DFT results

r2SCAN+rVV10 predicts that ZrW₂O₈ [P3̄m1, #164] has an electric field gradient Vzz at Zr of 3.07 ×10²¹ V/m², an EFG asymmetry parameter η at the Zr site of 0.00, an unsigned quadrupole coupling constant (QCC) of Zr of 13.1 MHz, a max. NQR freq. (Zr) of 3.92 MHz, an electric field gradient Vzz at W of 7.38 ×10²¹ V/m² and an EFG asymmetry parameter η at the W site of 0.00. DFT (r2SCAN) gives antimony-121 Mössbauer spectra of Rh₂SiSb [Pmn2₁, #31] a Sb Mössbauer isomer shift with respect to InSb of 1.42 mm/s, a Mössbauer quadrupole coupling of antimony of 6.17 mm/s, an electric field gradient Vzz at Sb of -14.1 ×10²¹ V/m² and an EFG asymmetry parameter η at the Sb site of 0.41. DFT (r2SCAN) predicts that AgMn(SeO₄)₂ [C2/m, #12] has a formation energy of -0.89 eV/atom. r2SCAN+rVV10 gives C₂₆H₂₈CoN₄O₁₂ [P1̄, #2] an average volume per atom of 9.5 Å^3/atom. hybrid DFT (HSE06) gives Rb2CaGeBr6 [Fm-3m] a computed min. direct gap of 4.05 eV and a computed band gap with SOC of 4.01 eV. DFT (r2SCAN) predicts that Mg₂Ir₅AlSi₂ [P4/mbm, #127] has a reflectance at a wavelength of 450 nm of 43 %, a reflectance at a wavelength of 550 nm of 53 %, a reflectance at a wavelength of 633 nm of 55 % and a reflectance at a wavelength of 650 nm of 56 %. r2SCAN+rVV10 predicts that SrSbS2F [P-1] has a C11 of 91.9 GPa, a C12 of 12.2 GPa, a C13 of 20.8 GPa, a C22 of 71.3 GPa, a C23 of 19.0 GPa and a C33 of 43.8 GPa. r2SCAN+rVV10 predicts that RbAgAl₂Cl₈ [P3̄, #147] has a Rb 4p electron count per atom (filled states) of 6.0, a Rb 4p-band center vs. VBM (occupied states) of -9.52 eV, an Ag 4d electron count per atom (filled states) of 9.9, an Ag 4d-band center vs. VBM (occupied states) of -1.33 eV, an Al 3p electron count per atom (filled states) of 1.5 and a Cl 3p electron count per atom (filled states) of 5.5. r2SCAN+U predicts that TlUCl₄ [C2/c, #15] has a Tl 6s electron count per atom (filled states) of 2.0, a Tl 6s-band center vs. VBM (occupied states) of -4.56 eV, a Tl 6p electron count per atom (filled states) of 0.6, a U 6d electron count per atom (filled states) of 1.9, a U 5f electron count per atom (filled states) of 3.0 and a U 5f-band center vs. VBM (occupied states) of -0.62 eV. hybrid DFT (HSE06) predicts that Pb₂CdO₂Br₂ [C2/m, #12] has a computed band gap of 3.09 eV. DFT (r2SCAN) predicts that Ca₃Ag₂AuIn₃ [P6̄2m, #189] has a ρ × λ (worst axis) of 19.4 ×10⁻¹⁶ Ω m². DFT (r2SCAN) gives ScRuSb [P6̄2m, #189] an ωp of 3.63 eV, a √⟨v_F²⟩ of 5.05 ×10⁵ m/s, a ρ0 × λ of 20.0 ×10⁻¹⁶ Ω m², a lowest Drude plasma frequency of 1.48 eV, a maximum plasma energy ħω_p of 5.92 eV and a best-axis ρλ of 7.83 ×10⁻¹⁶ Ω m². r2SCAN+rVV10 predicts that La₃PI₃ [I4₁32, #214] has an ωp of 1.69 eV, a √⟨v_F²⟩ of 2.53 ×10⁵ m/s and a ρ0 × λ of 47.1 ×10⁻¹⁶ Ω m². r2SCAN+U+rVV10 gives CoFe₂Br₈ [C2/m, #12] a hole mass along the b-axis of 1.0 mₑ, a hole mass 13° off [101] of 3.0 mₑ and a hole mass 26° off [101̄] of 18 mₑ. DFT (r2SCAN) predicts that RbFeHfS₃ [P1̄, #2] has an electron DOS effective mass of 2.8 mₑ, an effective density of states in the conduction band at 300 K of 1.1e+20 cm^-3, an energy difference from the first conduction band to the next with the same spin of 0.16 eV, an effective hole mass of 10 mₑ, a valence-band density-of-states effective mass of 7.5 mₑ and an effective density of states in the valence band at 300 K of 5.1e+20 cm^-3. r2SCAN+U+rVV10 shifted to the HSE06 gap gives Tl₂CoBr₄ [P2₁/m, #11] an energy at which direct absorption first reaches 1 per micrometre of 3.78 eV, a computed excess of the optical onset over the energy gap of 0.19 eV, an energy at which direct absorption first reaches 10 per micrometre of 4.62 eV, a coefficient of direct absorption for 589 nm light of 0.00 per μm and a theoretical maximum power conversion efficiency of a 0.5 μm thick solar cell from direct absorption of 0.3 %. DFT (r2SCAN) predicts that LaCrZr₂N₄ [Cmcm, #63] has an ωp of 1.68 eV, a √⟨v_F²⟩ of 2.33 ×10⁵ m/s, a ρ0 × λ of 48.3 ×10⁻¹⁶ Ω m², a lowest Drude plasma frequency of 0.88 eV, a maximum plasma energy ħω_p of 2.43 eV and a best-axis ρλ of 27.6 ×10⁻¹⁶ Ω m². DFT (r2SCAN) predicts that Sr₃Ni₂In₃ [C2/m, #12] (remark: metallic, and in good metals electrons carry most of the heat) has a bulk/shear modulus ratio of 1.92, a longitudinal sound velocity of 3.45 km/s, a vt of 1.91 km/s, a mean sound velocity vm of 2.13 km/s, a θD of 211 K and an amorphous limit of the lattice thermal conductivity of 0.45 W/m-K. r2SCAN+U gives Ba₂CeReO₆ [C2/m, #12] a Ba 5p electron count per atom (filled states) of 5.9, a Ba 5p-band center vs. VBM (occupied states) of -13.50 eV, a Ce 5d electron count per atom (filled states) of 1.6, a Ce 5d-band center vs. VBM (occupied states) of -5.08 eV, a Ce 4f electron count per atom (filled states) of 0.9 and a Ce 4f-band center vs. VBM (occupied states) of -2.82 eV. DFT (r2SCAN) predicts that TaFeOsAl [F-43m] has an electron DOS effective mass of 0.60 mₑ, an effective density of states in the conduction band at 300 K of 1.2e+19 cm^-3, a CB1–CB2 separation of 0.26 eV, an effective hole mass of 0.55 mₑ, a valence-band density-of-states effective mass of 1.1 mₑ and an effective density of states in the valence band at 300 K of 2.8e+19 cm^-3. DFT (r2SCAN) predicts that PrMo₂SbO₉ [C2/c, #15] (remark: 4f levels left out) has a computed min. direct gap of 3.57 eV, a computed band gap with SOC of 3.51 eV and a computed lowest direct energy gap with spin–orbit effects of 3.56 eV. DFT (r2SCAN) gives Co₃Ni [Pmm2, #25] a nearest-neighbour Co–Co distance of 2.45 angstrom and a Co–Ni nearest-neighbor distance of 2.46 angstrom. r2SCAN+rVV10 gives Ba₂SnAs₂ [P2₁/c, #14] a formation energy of -1.10 eV/atom. r2SCAN+rVV10 gives K₂ZrS₄ [Pbca, #61] a bulk/shear modulus ratio of 1.86, a longitudinal sound velocity of 4.02 km/s, a vt of 2.25 km/s, a mean sound velocity vm of 2.50 km/s, a θD of 252 K and an amorphous limit of the lattice thermal conductivity of 0.54 W/m-K. DFT (r2SCAN) gives ScAgAl [P6₃/mmc, #194] a reflectance at a wavelength of 450 nm of 39 %, a reflectance at a wavelength of 550 nm of 47 %, a reflectance at a wavelength of 633 nm of 58 % and a reflectance at a wavelength of 650 nm of 60 %. hybrid DFT (HSE06) predicts that Sc₂AlMoO₆ [R3, #146] has a magnitude of the largest Mo magnetic moment within atomic spheres of 1.65 Bohr magnetons. DFT (r2SCAN) gives Mg₆In₅Sb [P2/m, #10] a formation energy of -0.13 eV/atom. DFT (r2SCAN) gives Hf₆ZnAl₂ [P6̄2m, #189] a formation energy of -0.26 eV/atom. DFT (r2SCAN) gives Ca₇Sn₆ [Pnma, #62] a partial DOS of Ca 3d states at EF per eV and Ca atom of 0.35, a partial DOS of Sn 5s states at EF per eV and Sn atom of 0.011 and a partial DOS of Sn 5p states at EF per eV and Sn atom of 0.61. DFT (r2SCAN) gives AuSc₆Se₅ [C2/m, #12] a C46 of 17.8 GPa. DFT (r2SCAN) gives LaMnPt2 [R-3m] a Pt 5d electron count per atom (filled states) of 9.1 and an EF-referenced center of mass of the occupied Pt 5d partial DOS of -3.29 eV. DFT (r2SCAN) gives Ba₃Co₄Si₁₆ [I4/mmm, #139] a density of electronic states at εF of 0.57 per eV per atom.